DFT results

A carbon monovacancy paired with a vanadium-for-silicon substitution in 4H-silicon carbide (P6$_3$mc, #186) (4H polytype, charge +2, spin 1/2, on the hexagonal site of C and the quasi-cubic site of Si, about Cs symmetry, nucleus: Si with 4 C at 1.88 to 1.90 Å, 3.23 Å from the atom with the most spin, mean of 2 alike) was studied in r2SCAN on HSE06 geometries (remark: the isotropic part lacks core polarization), where its ²⁹Si Fermi contact term equals -13.7 MHz and its axial spin-dipolar term b of the ²⁹Si A-tensor (A∥ = a$_{iso}$ + 2b) equals -0.90 MHz. The sulfur-gold pair (S$_{\mathrm{Si}}$–Au$_{\mathrm{Si}}$) in diamond cubic silicon (Fd-3m, #227) (charge 0, spin 1/2, about Cs symmetry, nucleus: Si with 3 Si at 2.32 to 2.34 Å and 1 Au at 2.35 Å, 2.35 Å from the atom with the most spin) was studied in hybrid DFT (HSE06) (remark: the isotropic part lacks core polarization), where its ²⁹Si Fermi contact term equals 23.3 MHz and its axial spin-dipolar term b of the ²⁹Si A-tensor (A∥ = a$_{iso}$ + 2b) equals 0.66 MHz.